First-principles data

C2H2 adsorbed on β-Si3N4(0001) with 6.0 NH2 and 6.0 NH per nm², coverage 0.67 per nm², intact
functional: r2SCAN+rVV10
E$_{vac}$(after adsorption) − E$_{vac}$(before adsorption): 0.05 eV

F* on Si(100)-(2×1) (1 OH + 1 H per dimer, all OH on the same side of the row), coverage 0.85 per nm²
functional: r2SCAN+rVV10
remark: a bond of the surface opens
E$_{vac}$(after adsorption) − E$_{vac}$(before adsorption): -0.03 eV
absolute value of the Hirshfeld magnetic moment on the adsorbate: 0.00 μ_B

Si$_2$H$_6$ adsorbate on the clean (110) face of rutile-structured SnO$_2$, coverage 0.78 per nm², intact
functional: r2SCAN+rVV10
remark: at best metastable, as a reacted form is lower in r2SCAN+rVV10
E$_{vac}$(after adsorption) − E$_{vac}$(before adsorption): -0.90 eV